Calculated properties

GGA-PBEsol predicts that ordered ZnSn0.5Ge0.5N2 (space group Pc) (+2% strain along [100], no Poisson relaxation) has a mean NN distance of 1.958 Å, a shortest bond length from Ge to its first coordination sphere of 1.880 Å and a maximum distance from Ge to its first-shell neighbors of 1.910 Å.
r²SCAN+D3(BJ) predicts that BiCl (space group C2/m) has a calculated direct gap E_g,dir of 0.819 eV.
GGA-PBEsol gives Hg2AsBr (space group P3m1) (same cell size and shape as Cd2AsBr) a lowest zone-centre optic mode frequency (negative when imaginary) of 17.80 cm-1.
HSEsol gives ordered InTe0.25Se0.375S0.375 (space group P3m1) a calculated bandgap energy of 0.8 eV.